First-principles data

| formula | space group | functional | volume [Å³ per atom] |
|---|---|---|---|
| ScInN2 | R-3m | TPSS | 12.2 |
| Ba2GaO3Br | P4/nmm, tetragonal | r²SCAN | 18.9 |